{"compound": "reaction Ru(EtCp)2* → Ru(EtCp)* + (EtCp)* on Al-terminated RuAl(100) precovered with 14.9 Al per nm²", "system": "1.61 nm² cell", "method": "harmonic transition-state theory on rev-vdW-DF2", "remark": "this method missed its lab check on clean surfaces' barriers; the barrier may be too high, as the path starts above the reactants' lowest state; the layer is metastable; the path may rise further; only an estimate, as no saddle converged; may be too fast, as any rise to the separated fragments isn't counted", "log10 of the forward rate constant in s⁻¹ (200 °C)": -14.9, "log10 of the forward rate constant in s⁻¹ (300 °C)": -9.9, "log10 of the forward rate constant in s⁻¹ (400 °C)": -6.5, "log10 of the reaction probability per collision from the gas (300 °C)": -19.2}